## HCN* → CN* + H* on Al/Ru-terminated RuAl(110)
rev-vdW-DF2 results
remark: not checked against measurements
ΔEr (each adsorbed species calculated separately): 0.16 eV

## amorphous multicomponent oxide with In, Ga and Zn cations in a mole ratio of 1:2:1, Ga atom (bonded to 4 O; 3.71 Å from the defect) at interstitial H (charge -1; as a hydroxyl; nearest metals In at 2.5 Å, Zn at 2.6 Å, In at 2.7 Å, In at 2.7 Å and Zn at 2.8 Å)
LAK on r2SCAN geometries results
remark: such values missed their lab check; a learned potential made the glass; it may ionize in a larger cell; metals trap two of the electrons, and in HSE06 such forms are almost never as stable as charge +1; includes a lasting rearrangement of the glass
C_Q (e²qQ/h) of ⁷¹Ga: 21.5 MHz

## amorphous multicomponent oxide with In, Ga and Zn cations in a mole ratio of 2:1:2, O atom (bonded to 2 Ga and 2 Zn; 3.22 Å from the defect) at an O vacancy holding one H (charge +1; as H on metal; the missing O was bonded to 2 In and 1 Zn; nearest metals In at 2.1 Å, Zn at 2.5 Å, Zn at 2.6 Å, In at 2.7 Å and Zn at 3.2 Å)
HSE06 on r2SCAN geometries results
remark: such values missed their lab check; a learned potential made the glass
electric quadrupole coupling constant C_Q of the O-17 nucleus: 1.73 MHz

## wurtzite GaN (P63mc), Al on Ga's site next to interstitial Be, charge +2
r2SCAN results
q_Bader(N) averaged over 2 atoms 1.4 Å from the defect center: -2.01 e
QTAIM charge of a single N atom 2.5 Å away from the defect centre: -1.83 e
q_Bader(N) averaged over 2 atoms 2.7 Å from the defect center: -1.84 e
q_Bader(Ga) averaged over 2 atoms 2.7 Å from the defect center: 1.58 e
q_Bader(Ga) averaged over 2 atoms 2.8 Å from the defect center: 1.59 e
QTAIM charge of a single N atom 3.0 Å away from the defect centre: -1.61 e

## bare W(110), O atom (in C5H7O2; bonded to C, and to 3 W of the surface) of the adsorbed product of the step Cu(acac)2 → Cu(acac)* + acac*, coverage 0.88 per nm²
r2SCAN ΔSCF on r2SCAN+rVV10 geometries results
remark: not checked against measurements; the product may have lower forms
XPS chemical shift of O 1s vs. O bonded to 2 H in H₂O(g) (adsorbate-free surface work function added): -2.86 eV
initial-state O 1s binding energy shift (vs. O bound to 2 H in gaseous H₂O, work function of the adsorbate-free surface added): 2.78 eV
final-state (FS) term of the O 1s CLS (ref. O bound to 2 H in H₂O gas, adsorbate-free surface WF added): -5.64 eV

## (111) face of silicon with I at a coverage of 2.6 nm⁻² substituting for H in an original termination of one H per outermost atom, recoil ejection of I from the surface, I recoil perpendicular to and away from the surface, outermost site, 1 I–Si surface bond, cell area 1.15 nm², 0 K
r2SCAN molecular dynamics results
remark: this method missed its lab check on differences between elements' cohesive energies; from the kinematics of one elastic head-on hit from behind, so not a sputtering threshold
E_min for He ions to deliver the threshold recoil: 34.9 eV
E_min for Ne ions to deliver the threshold recoil: 8.73 eV
E_min for Ar ions to deliver the threshold recoil: 5.67 eV
E_min for Kr ions to deliver the threshold recoil: 4.31 eV
E_min for Xe ions to deliver the threshold recoil: 4.13 eV
critical electron-beam energy for recoil ejection: 200 keV

## indium gallium oxide (amorphous, 1 In per 2 Ga), O atom (bonded to 1 In and 2 Ga; to 2 In and 1 Ga without the defect; 3.35 Å from the defect) at interstitial H (charge -1; as a hydroxyl; nearest metals Ga at 2.5 Å, In at 2.7 Å, Ga at 3.1 Å, In at 3.2 Å and Ga at 3.2 Å)
LAK on r2SCAN geometries results
remark: such values missed their lab check; a learned potential made the glass; the structure isn't a minimum in HSE06; metals trap two of the electrons, and in HSE06 such forms are almost never as stable as charge +1; includes a lasting rearrangement of the glass
electric quadrupole coupling constant C_Q of the O-17 nucleus: 5.11 MHz

## gas-phase reaction Co(tmeda)Cl₂ + OH → Co(CH₃N(CH₂)CH₂CH₂N(CH₃)CH₃)Cl₂ + H₂O, tmeda: tetramethylethylenediamine
ωB97X-D3(BJ) results
remark: spin-contaminated
S(products) − S(reactants) at 298 K and 1 bar: -1.2 J/(mol K)
ΔZPE_rxn: 1.3 kJ mol⁻¹

## Ir4 cluster on a (0001)-oriented α-Al₂O₃ substrate fluorinated to a surface density of 15.3 bridging F/nm², lowest-energy geometry found, no chemical reaction with the support
r2SCAN+rVV10 results
remark: this method missed its lab check
energy gain per atom on clustering of isolated adatoms (positive if clustering is favourable): 3.25 eV
detachment energy of one atom to an isolated adatom: 5.09 eV
per-atom energy with the bulk metal as zero: 4.06 eV
per-atom atomization energy of the supported cluster, to free atoms and the bare surface: 3.51 eV
fragmentation energy into adsorbed clusters of 2 and 2 atoms: 4.89 eV

## hexagonal TaB₂ (P6/mmm, no. 191), Ge incorporated on the B sublattice
r2SCAN results
partial charge on germanium from Bader analysis: -0.69 e
Ge site moment, m(Ge): 0 μ_B
V_rel: 12.4 Å^3
shortest germanium-boron distance: 1.97 Å

## Ga interstitial in a-Ru₈₀P₂₀, seeded in the largest open-volume sites and relaxed, site-averaged
PBEsol on r2SCAN geometries results
remark: the same calculation in r2SCAN missed its lab check; a learned potential made the glass; single hops understate the barrier to diffusion
single-hop diffusion barrier, easiest hop: 1.11 eV

## intermediate (INT) along the aqueous-phase pathway for Ge–O bond breaking by F⁻ in the Ge(OH)₃-OGe(OH)₃ cluster model of GeO₂, 1 further explicit water, etchant at 1 mol/L, associative path; at this point: adduct
B3LYP-D4/C-PCM results
Ge–O(leaving group) distance: 1.870 Å
new Ge–F bond length: 1.880 Å
new bond–leaving group bond angle: 179 °

## hexagonal 2H-MoS₂ (P63/mmc) with Mo sites 4.17% occupied by Re (7.7×10²⁰ dopants/cm³), layered bulk, periodic dopants (q = 0), undoped r2SCAN+rVV10 cell, w/o SOC
LAK on r2SCAN+rVV10 geometries results
remark: not checked against measurements
carrier group velocity at the Fermi surface divided by that of the pristine host band, corrected for the array's zone folding: 1.01
unfolded spectral weight at the Fermi level: 90 %
contribution of rhenium orbitals to the band on the Fermi surface (FS): 3.0 %
fraction of the band on the replaced host atom prior to doping, at the Fermi surface: 2.9 %

## baddeleyite-type HfO₂, N incorporated on the O sublattice complexed with Nb incorporated on the Hf sublattice, charge -1, spin 1/2, on the O site with 4 Hf at a mean 2.20 Å, about C1 symmetry, nucleus: N with 1 Nb at 2.12 Å and 3 Hf at 2.12 to 2.17 Å, part of the defect, 2.12 Å from the atom with the most spin
HSE06 results
isotropic ¹⁴N hfcc: -2.00 MHz
dipolar hyperfine coupling T of ¹⁴N (A∥ = A_iso + 2T): 1.35 MHz
quadrupolar coupling constant CQ for nitrogen-14: -0.81 MHz
asymmetry parameter of the electric-field-gradient (EFG) tensor: 0.77
spin density integrated over the atom's Voronoi cell: 0.019 electrons
Ns↑ − Ns↓ in the atom's PAW sphere: -0.001 electrons

## H₂O* → OH* + H* on Ir(211) precovered with 9.1 O/nm², in-plane cell area 1.09 nm²
rev-vdW-DF2 results
remark: this method missed its lab check on clean surfaces' barriers; the layer rearranges into a lower form than its reference; the layer rearranges into a higher form than its reference, and a lower one may exist; the layer has a lower arrangement that the search missed; the search may have missed a lower arrangement of the layer
reverse activation energy relative to the separately adsorbed products: 0.60 eV

## amorphous In-Ga-Zn oxide (In:Ga:Zn = 3:1:1), Ga atom (bonded to 4 O; 3.70 Å from the defect) at interstitial H (charge -1; as H on metal; nearest metals Zn at 1.6 Å, In at 2.3 Å, In at 2.6 Å, Zn at 3.7 Å and Ga at 3.7 Å)
r2SCAN results
remark: not checked against measurements; a learned potential made the glass; usually not the lowest form at this charge; includes a lasting rearrangement of the glass; without the cell's charged background, about 0.2 eV higher per unit of positive charge; with the core hole its sign may differ
initial-state Ga 1s core-level shift (CLS) from the mean Ga binding energy in the defect-free film: -0.28 eV
initial-state contribution to the Ga 1s binding energy shift, referenced to the same atom with no defect present: 0.00 eV

## indium zinc oxide (amorphous, 1 In per 5 Zn), O atom (bonded to 4 Zn; to 5 Zn without the defect; 3.40 Å from the defect) at an O vacancy holding one H (charge +1; as H on metal; the missing O was bonded to 4 Zn; nearest metals Zn at 1.9 Å, Zn at 2.0 Å, Zn at 2.1 Å, Zn at 3.1 Å and Zn at 3.1 Å)
HSE06 on r2SCAN geometries results
remark: such values missed their lab check; a learned potential made the glass; the sign means little, as η is near 1
electric quadrupole coupling constant C_Q of the O-17 nucleus: -2.81 MHz

## (CH₃)₃CNH₂* → CH₃C(CH₂)(CH₃)NH₂* + H* on Mo(110) precovered with 5.3 Br/nm², in-plane cell area 1.12 nm²
rev-vdW-DF2 results
remark: this method missed its lab check on clean surfaces' barriers; the layer rearranges into a higher form than its reference, and a lower one may exist; any barrier to entering the layer is left out
Ea,app (from the gas-phase reactant): -0.13 eV

## SiH₃SiHSiH₃ adsorbed on Si-terminated NbSi₂(101̄2) with 13.7 × 10¹⁴ atoms/cm² of predeposited Si, in-plane cell area 1.53 nm²
RPBE//rev-vdW-DF2 results
remark: the same calculation in rev-vdW-DF2 missed its lab check on clean surfaces; the layer has a lower arrangement that the search missed
E_form using SiH₄ gas and H₂ gas as references: -0.07 eV

## Te-doped GaP (F-43m, 7.7×10²⁰ cm⁻³, 3.12% of P sites substituted), periodic neutral impurities, r2SCAN lattice of the undoped host, spin-orbit coupling neglected
r2SCAN results
remark: not checked against measurements
theoretical band gap Eg of the undoped host: 1.850 eV

## reaction RhF5* → RhF4* + F* on Si-terminated MnP-type RhSi(011) (axes b < a < c) precovered with 7.6 F per nm², in-plane cell area 1.58 nm²
r2SCAN+rVV10//rev-vdW-DF2 results
remark: this method puts whole depositions too far uphill; the surface itself rearranges; the layer rearranges into a higher form than its reference, and a lower one may exist; an adsorbed state may be short-lived; the search may have missed a lower arrangement of the layer
ΔEr (each adsorbed species calculated separately): -3.59 eV

## Ga₂O₃ in the amorphous state, O atom (bonded to 3 Ga; 2.64 Å from the defect) at an O vacancy with one H 3.0 Å away (charge -1; as H on metal; the missing O was bonded to 3 Ga; the metals nearest to the vacant site are Ga at 1.5 Å, Ga at 1.8 Å, Ga at 2.3 Å, Ga at 3.2 Å and Ga at 3.5 Å)
r2SCAN results
remark: not checked against measurements; a learned potential made the glass; metals trap two of the electrons; without the cell's charged background, about 0.2 eV higher per unit of positive charge; with the core hole its sign may differ
initial-state O 1s core-level shift (CLS) from the mean O binding energy in the defect-free film: 0.36 eV
initial-state contribution to the O 1s binding energy shift, referenced to the same atom with no defect present: 0.57 eV

## a rearranged form of bare monoclinic ZrO2(001), after adsorbing 16.8 HF per nm², 1.07 nm² cell
r2SCAN+rVV10 results
remark: a rebuilt layer, which a real surface needn't reach; from a provisional projection
bond-averaged H-O ICOHP for added H atoms with O coordination number 1: -9.29 eV
mean hydrogen–oxygen bond order (ICOBI) for added hydrogen bound to 1 O: 0.73

## the gas-phase oxidative addition Pt(CH3)2(CO)2 + SiH2Cl2 → Pt(SiH2Cl)(CH3)2Cl(CO)2
ωB97X-D3(BJ) results
remark: the path may end in a higher isomer of the product
S(products) − S(reactants) at 298 K and 1 bar: -175.0 J/(mol K)
ΔZPE_rxn: 6.7 kJ mol⁻¹

## the aqueous cleavage of the Si-O bond of Si(C6H5)(OH)2-OSiH3 (a cluster model of a low-k film or a silane's monolayer) by F⁻, 3 further explicit waters, etchant at 1 mol/L, associative path
ωB97M-V/SMD//B3LYP-D4 results
remark: this method missed its lab check
complexation free energy at 25 °C (reactant complex minus separated reactants): 10.4 kJ mol⁻¹
activation free energy from the separated reactants to the first transition state (Si–F bond formation) at 25 °C: 29.9 kJ mol⁻¹
Gibbs free energy of the intermediate (adduct) relative to the separated reactants at 25 °C: 28.7 kJ mol⁻¹
G_rel(TS2) at 25 °C (Si–O bond rupture, isolated reactants = 0): 57.7 kJ mol⁻¹
ΔG of the product complex vs. separated reactants (25 °C): 30.4 kJ mol⁻¹

## the aqueous half-reaction [GeCl(OH)3] + 2 H⁺ + 2 e⁻ ⇌ [GeCl(OH)(H2O)] + H2O
ωB97M-V/SMD//B3LYP-D4 with 12 explicit outer waters results
remark: the method's mean absolute error on like measurements is 0.19 V
standard electrode potential vs SHE: -0.17 V

## a shorted capacitor of wurtzite Al0.67Sc0.33N (0001) between Mo(110) electrodes, 8 cation planes thick, ordered alloy with zigzag chains of the rarer cation, bcc Mo strained to fit the film, abrupt single-domain model, with Pt in place of the metal of the electrode's first plane at its top interface, polarized away from the top interface, planes counted from the interface that the polarization points away from
r2SCAN+rVV10 results
remark: not checked against measurements; an electrode reconstructed
plane-resolved DOS at E = EF in cation plane no. 7: 0.010 per eV per cation
plane-resolved DOS at E = EF in cation plane no. 8: 0.050 per eV per cation

## trigonal Ta₂N (P3̄1m, no. 162), Cd incorporated on the N sublattice, most stable of the symmetry-inequivalent sites
RPBE on r2SCAN geometries results
remark: not checked against measurements
Cd impurity formation energy, referenced to bulk Cd and N₂: 9.59 eV

## bare Au(111) surface, ordered monolayer of the phosphonic acid C7H9O3P (R-PO(OH)2 → RPO3H* + ½ H2, R = benzyl), 4.58 molecules/nm², 2 per cell
r2SCAN+rVV10 on rev-vdW-DF2 geometries results
remark: not checked against measurements; without the herringbone reconstruction
grafting energy per molecule from the vapour onto the ungrafted surface (favourable when negative): -0.89 eV
substrate workfunction (WF) before SAM deposition: 5.29 eV

## ZnS in the flat-layer P6_3/mmc-type hexagonal structure (planarity imposed), 8.33% of cation sites occupied by Mg, 0 GPa, Zn₄₄Mg₄S₄₈ quasirandom supercell, single configuration
PBEsol results
remark: not checked against measurements
lattice parameter a: 3.970 Å
c lattice parameter: 5.664 Å

## gallium zinc oxide (amorphous, 1 Ga per 2 Zn), Zn atom (bonded to 4 O; 3.33 Å from the defect) at an O vacancy holding one H (charge +1; as H on metal; the missing O was bonded to 4 Zn; nearest metals Zn at 1.7 Å, Zn at 1.9 Å, Zn at 2.1 Å, Zn at 2.4 Å and Zn at 3.4 Å)
HSE06 on r2SCAN geometries results
remark: such values missed their lab check; a learned potential made the glass; the sign means little, as η is near 1
⁶⁷Zn quadrupolar coupling constant C_Q: -16.2 MHz

## production of NiPr₂⁻ plus MgH by dissociative attachment of a free electron to vapor-phase MgH(NiPr₂)
B2GP-PLYP-D3(BJ)//ωB97X-D3(BJ) results
remark: not checked against measurements
minimum energy thermochemically required for the reaction at 0 K: 2.39 eV